DFT results

According to DFT-PBEsol, the P_S defect in a sheet of MoSTe (with 14.3% phosphorus) has a cell spin magnetic moment of 1 μ_B and a maximum local spin moment of 0.131 μ_B.

According to PET-OMat-S (machine-learned potential), MoZrTe₈ (space group P422, no. 89) has a formation enthalpy of -0.35 eV/atom.